Simulation summary

amorphous Al$_{2}$O$_{3}$ with a surface OH density of 7.2 nm⁻², surface O atom (bonded to 3 Al; 3.3 Å below the adsorbate-free surface's top heavy atom) beside intact adsorbed AlMe2(OiPr), surface coverage 0.90 nm⁻² / r2SCAN+rVV10 (remark: one small patch, and a learned potential made the glass; the surface is metastable, as it has a lower form; a bond of the surface opens) / shortest bond length O-Al 1.76 Å / longest bond length O-Al 2.14 Å